Computed values

- RbTlIn2Se2 [P-1]: r²SCAN formation energy from the elements -0.73 eV/atom
- Sn$_{2}$NiRuNb$_{2}$ [I-42d, no. 122]: MACE-MPA-0 (machine-learned potential) formation energy from the elements -0.26 eV/atom
- NiCuSrP$_{2}$ [I-4m2, no. 119]: PET-OMat-S (machine-learned potential) formation energy from the elements -0.67 eV/atom
- LuNaSb$_{2}$O$_{6}$ [R3, no. 146]: GAM (remark: doubtful: it includes the strain energy of another functional's geometry) formation energy from the elements -1.74 eV/atom
- Ti2VCu [P42/mmc]: BEEF-vdW formation energy from the elements 0.01 eV/atom
- Bi$_{2}$Te$_{2}$Se [P2$_{1}$/m, no. 11]: MS1 formation energy from the elements -0.16 eV/atom; vs experiment: Bi2Te2Se (R-3m): formation enthalpy = -112 kJ/mol
- Sc3As2S [P-3m1]: MS0 formation energy from the elements -1.66 eV/atom
- Cd$_{2}$Sn$_{2}$AsBiSb$_{2}$ [C2, no. 5]: r²SCAN+SOC (remark: doubtful: it includes the strain energy of another functional's geometry) formation energy from the elements -0.07 eV/atom
- Hf2AlC [R-3m]: AM05 formation energy from the elements -0.69 eV/atom
- MoIrRuNb [Pmmm, no. 47]: LDA (remark: doubtful: it includes the strain energy of another functional's geometry) formation energy from the elements -0.21 eV/atom
- LaTa2Ru3 [P4/mmm]: optB88-vdW (remark: doubtful: it includes the strain energy of another functional's geometry) formation energy from the elements -0.33 eV/atom
- AlMg$_{2}$AgS$_{4}$ [I-42m, no. 121]: WC (remark: doubtful: it includes the strain energy of another functional's geometry) formation energy from the elements -1.13 eV/atom